First-principles data

Task: estimate the DFT-PBE result for Mg3Gd2Ca4 (space group I4/mmm, no. 139).
Answer: theoretical density 3.01 g/cm³, energy relative to competing phases 9 meV per atom, cohesive energy 2.22 eV per atom and electronic DOS g(EF) 1.25 per eV per atom

Task: estimate the DFT-r2SCAN result for Pd2HgTe3 (space group P-3m1, no. 164).
Answer: theoretical density 8.76 g/cm³, energy relative to competing phases -21 meV per atom and electronic DOS g(EF) 0.24 per eV per atom

Q: What does r2SCAN+rVV10 give for DyOCl (space group R-3m, no. 166)?
A: The theoretical density is 6.22 g/cm³ and the energy relative to competing phases is 12 meV per atom.

Q: What does DFT-r2SCAN give for TlNi2Y4Ge4 (space group C2/m, no. 12)?
A: The theoretical density is 7.30 g/cm³, the energy relative to competing phases is 7 meV per atom, the cohesive energy is 4.75 eV per atom and the electronic DOS g(EF) is 0.31 per eV per atom.